Simulation summary

| Compound | Case | Theory | Remark | Result |
|---|---|---|---|---|
| the reaction CH3CHC* → CH2CHC* + H* on Ru(10-11) | - | RPBE//rev-vdW-DF2 | not checked against measurements | reaction energy (each species adsorbed separately) -0.16 eV |
| bare Mo(110) | reaction MoO2Cl2 → MoOCl2* + O* at a full inhibitor layer of pyrrole (bound by pyrrole → C4H4N* + ½ H2; 4.6 per nm²), 1.54 nm² cell | optB88-vdW//r2SCAN+rVV10 | not checked against measurements; includes a rearrangement of the surface; the inhibitors move aside, over an unknown barrier | reaction energy (from the separated reactants to the adsorbed products) -1.72 eV |